| compound | symmetry | system | method | remark | result |
|---|---|---|---|---|---|
| monoclinic SiAs | C2/m | holes | r2SCAN + SOC | The undoped crystal's own electrons and holes change the coefficient by 10 μV/K or more up to 10¹⁸ per cm³ at 900 K, and the second set's often at heavier doping and lower temperature too. Those values hang on the gap, and on giving electrons and holes the same relaxation time. r2SCAN usually makes a gap too narrow. HSE06 gives these bands a gap of 1.51 eV | maximum S²σ/τ at 300 K 9.9 ×10¹⁰ W/(m K² s); maximum S²σ/τ at 600 K 17 ×10¹⁰ W/(m K² s); maximum S²σ/τ at 900 K 24 ×10¹⁰ W/(m K² s) |
| SrPdTeO6 | P312, no. 149 | for T = 600 K | DFT (r2SCAN) | - | a-axis lattice thermal conductivity 6.0 W/(m·K); κL,b 6.0 W/(m·K); lattice part of the thermal conductivity along c 2.4 W/(m·K) |
| Ag2Al2TeS3 | C2 | at 300 K | DFT (r2SCAN) | - | lattice contribution to the thermal conductivity 0.76 W/(m·K); isotopically pure κph 0.77 W/(m·K); κph with boundary scattering for 100 nm grains 0.63 W/(m·K); lattice thermal diffusivity (D_lat) 0.48 mm²/s; volumetric heat capacity at constant volume 1.60 MJ/(m³ K); anharmonic linewidth/frequency (heat-capacity-weighted, %) 4.7 |
| W2O3(PO4)2 | Pnma, no. 62 | for T = 300 K | DFT (r2SCAN) | - | 50% thermal conductivity accumulation frequency at 100 nm grain size 76 cm-1; 90% thermal conductivity accumulation frequency at 100 nm grain size 340 cm-1 |
| V2OF5 | P1, no. 1 | - | r2SCAN+U | - | E_above_hull 2 meV atom⁻¹; ρ 3.53 g/cm3 |
| VNiP (vanadium nickel phosphide) | Pnma, no. 62 | - | DFT (r2SCAN) | - | rate of change of the top mode's frequency with pressure 3.4 cm-1/GPa; Grueneisen coefficient of the highest-lying vibrational mode 1.48; minimum phonon Gruneisen parameter with a low-frequency cutoff of 50 cm-1 0.7; bulk modulus B 181 GPa |
| BeCdSn2As4 (beryllium cadmium tin arsenide) | I-42m, no. 121 | - | r2SCAN+rVV10 | - | square root of the c-axis mean-square displacement (MSD) of As at 298 K 0.095 angstrom; rms thermal displacement of As atoms normal to the c axis at 298 K 0.095 angstrom |
| Na2CoGeO4 | Pc | - | r2SCAN+U and HSE06 | signs depend on the cell's orientation | piezoelectric coefficient d11 18.0 pC/N; piezoelectric coefficient d12 0.9 pC/N; piezoelectric coefficient d13 -14.6 pC/N; piezoelectric coefficient d15 -2.4 pC/N; piezoelectric coefficient d24 2.6 pC/N; piezoelectric coefficient d26 -15.5 pC/N |
| ZrSeS | P3m1, no. 156 | - | HSE06 + SOC | - | equilibrium electron-hole pair density of the undoped crystal at 600 K 1.1e+15 cm^-3; equilibrium electron-hole pair density of the undoped crystal at 900 K 1.1e+17 cm^-3 |
| BaSrCa2Se4 (barium strontium calcium selenide) | P2/m, no. 10 | - | r2SCAN+rVV10 | - | cV(298 K) 0.310 J g⁻¹ K⁻¹ |
| Dy3AlC (dysprosium aluminum carbide) | Pm-3m, no. 221 | electrons in the conduction band | r2SCAN + SOC | The undoped crystal's own electrons and holes change the coefficient by 10 μV/K or more up to 10²⁰ per cm³ at 300 K, up to 10²⁰ at 600 K and up to 10²¹ at 900 K, and the second set's often at heavier doping and lower temperature too. Those values hang on the overlap, and on giving electrons and holes the same relaxation time. r2SCAN can close a real gap. In the DFT code and without spin-orbit coupling, HSE06 gives these bands no gap | maximum S²σ/τ at 300 K 9.2 ×10¹⁰ W/(m K² s); maximum S²σ/τ at 600 K 20 ×10¹⁰ W/(m K² s); maximum S²σ/τ at 900 K 29 ×10¹⁰ W/(m K² s) |
| Zn2(SeO3)F2 | Pnma, no. 62 | - | DFT (r2SCAN) | - | frequency of the strongest IR mode 706 cm-1; IR intensity of the most intense mode 770 km/mol; infrared intensity sum 3256 km/mol; highest polar longitudinal optical phonon frequency 827 cm-1 |